Computed values

clean (111) surface of copper, reaction Hf(OiPr)4 → C12H27HfO4* + H* (by C-H scission; Hf(OiPr)4 = tetraisopropoxohafnium) at a full inhibitor layer of acetylacetone (enol) (bound by Hacac → C5H7O2* + ½ H2; 2.7 per nm²), 1.48 nm² cell / r2SCAN+rVV10 (remark: not checked against measurements; a product has no bond to the surface, and might desorb; the inhibitors move aside, over an unknown barrier) / ΔE, separated reactants → adsorbed products: -1.42 eV
adsorbed cyclo[CH(SiCl)CHCHCHCH] species on (011)-oriented, silicon-terminated RhSi (isostructural with MnP, axes chosen so that b < a < c) / optB88-vdW//rev-vdW-DF2 (remark: the same calculation in rev-vdW-DF2 missed its lab check) / formation energy ΔE_f with respect to gaseous HCl, SiH4, CH4 and H2: 2.98 eV
non-crystalline InGaZnO4, O vacancy holding two H (charge +1; with a neutral H atom or a hole on O) / HSE06 on r2SCAN geometries (remark: not checked against measurements; a learned potential made the glass; such forms are almost never the stable ones; some sites aren't minima in HSE06; most sites ionize in HSE06) / σ of the entire EPR pattern (In, Ga and H hfs), avg. of 5 sites: 19.8 mT / smallest overall electron spin resonance rms line width due to In, Ga and H hyperfine structure among 5 sites: 16.1 mT / total In, Ga and H hyperfine broadening of the ESR signal (1σ), highest of 5 sites: 25.8 mT / 1σ spread over 5 sites in the rms width of the full EPR spectrum due to In, Ga and H hyperfine splittings: 3.9 mT
Si (silicon), pair made of substitutional Ga and a F interstitial, charge 0, C1 symmetry, atom: the defect's F, with 1 Si and 1 Ga as neighbours / r2SCAN / highest single-atom vibrational wavenumber with all other atoms frozen: 640 cm^-1 / ν̃_E (intermediate-stiffness axis, all other atoms fixed): 146 cm^-1 / lowest vibrational wavenumber from the single-atom partial Hessian (all other atoms frozen): 100 cm^-1
a-SiO2 (4.1 OH/nm²), reaction O-[C5H13O2Si]* + RuCp2 → O-Ru(C5H5)* + [C5H13O2Si]C5H5 (RuCp2 = bis(cyclopentadienyl)ruthenium) at a full inhibitor layer of trimethoxy(propyl)silane (bound by Si(nPr)(OMe)3 + H* → SiC5H13O2* + CH4O; 2.8 per nm²), less one molecule per cell,, 1.45 nm² cell, gas at 10 Pa / transition-state theory on ωB97M-V//r2SCAN+rVV10 (remark: not checked against measurements; a higher saddle may lie on the way; from a constrained structure, not a true saddle; one patch of a glass that a learned potential made; the separated products may be too high; the slab has a lower form; with estimated vibrations) / log₁₀ of the net reaction rate per surface site (s⁻¹) at 150 °C, side reactions ignored: -38.2 / log₁₀ of the net reaction rate per surface site (s⁻¹) at 250 °C, side reactions ignored: -31.0 / log₁₀ of the net reaction rate per surface site (s⁻¹) at 350 °C, side reactions ignored: -26.2
clean (0001) surface of ruthenium, tetrakis(dimethylamido)hafnium adsorbed on a full inhibitor layer of iodoethane (bound by EtI → C2H4* + I* + ½ H2; 2.5 per nm²), less one molecule per cell,, 1.57 nm² cell / optB88-vdW//r2SCAN+rVV10 (remark: not checked against measurements; the inhibitors move aside, over an unknown barrier) / molecular ΔE_ads (negative for binding): -0.82 eV
a-HfO2 (6.7 OH/nm²), reaction O-[C3H9Si]* + HfCl4 → O-HfCl3* + [C3H9Si]Cl at a full inhibitor layer of (dimethylamino)trimethylsilane (bound by SiMe3(NMe2) + H* → SiC3H9* + C2H7N; 2.5 per nm²), less one molecule per cell,, 1.19 nm² cell, gas at 10 Pa / transition-state theory on HSE06-D3(BJ)//r2SCAN+rVV10 (remark: not checked against measurements; one patch of a glass that a learned potential made; with estimated vibrations) / common logarithm of the forward reaction rate coefficient (per second, from the adsorbed state) at 250 °C: -10.8
pristine molybdenum (110) substrate, I atom (bonded to 3 Mo of the surface; one of 2 alike) of reacted SiH2I2 (split into Si (on Mo), 2 × H (on Mo) and 2 × I (on Mo)), coverage 0.89 per nm² / PBEsol ΔSCF on r2SCAN+rVV10 geometries (remark: not checked against measurements; other products may be lower) / I 3d5/2 binding energy plus the adsorbate-free surface's work function minus the 3d5/2 binding energy of I bonded to Si in gaseous SiH2I2: -1.68 eV
As dangling-bond centre with one As, one Ga and one In neighbour near the interface of Al2O3 and As-terminated In0.5Ga0.5As(001), 1.3 Å into the In0.5Ga0.5As from interface 1, the upper As-terminated (001) face of In0.5Ga0.5As against Al2O3, total charge 0, reaction: As-H + HF → As-F + H2 / HISS (remark: one path at one site in one model; an end point may not be fully relaxed; more than one step, with one saddle converged; not checked against measurements) / energy of the transition state with respect to a lone neutral passivated site and a free HF molecule: 1.65 eV
interstitial O atom in a stack of amorphous SiO2 between two Ru(0001) electrodes, with 1.1 excess O atoms per nm², 1.2 Å from the electrode's outer plane at interface 1, 10.5×10¹³ per cm² / r2SCAN (remark: one site in one model) / electron transfer to the electrode from the defect (QTAIM/Bader), number of electrons: -0.90 / closest-neighbor bond length of the O atom, to Ru: 1.98 Å / QTAIM atomic charge of O: -0.92 e
cubic ZnTe (zinc telluride) [F-43m], non-dissociated 60° dislocation, Burgers vector 1/2⟨110⟩, line along ⟨110⟩, glide plane (111), lowest core structure found, dipole array with cores 20 Å apart / HSE06 on r2SCAN geometries (remark: not checked against measurements; a split core, whose energy depends on the cell) / average dislocation energy per unit length for the tellurium and zinc cores, core and elastic terms included: 0.688 eV/Å
B–hfac bond cleavage on Rh(111) (BOC(CF3)(CHC(CF3)(O))* → hfac* + B*), hfac: hexafluoroacetylacetonate / harmonic transition-state theory on rev-vdW-DF2 (remark: this method missed its lab check on barriers) / log10 k_f(200 °C) in s⁻¹: -3.2 / log10 k_f(300 °C) in s⁻¹: -0.4 / log10 k_f(400 °C) in s⁻¹: 1.6 / log₁₀(k_−1/s⁻¹), reverse step, per site with θ = 1 for each reacting adsorbate, T = 300 °C: 7.4